DFT results

* Ni4S (P-421c), (001) surface, 5.0 Å film: PET-OMat-S (machine-learned potential) surface energy 1.31 J/m2
* CuZn8 (I4/mmm), (110) surface, 11.4 Å film: r²SCAN surface energy 1.08 J/m2
* (100)-oriented TaAl surface (I4_1/amd), 9.8 Å film: PET-OMAD-S (machine-learned potential) surface energy 2.34 J/m2
* (100)-oriented CaFeIrP2 surface (I-4m2), 5.8 Å film: r²SCAN (remark: doubtful: the cells may differ in a second way, such as a distortion that only some of them made, so their differences needn't come from the stated change) surface energy 1.51 J/m2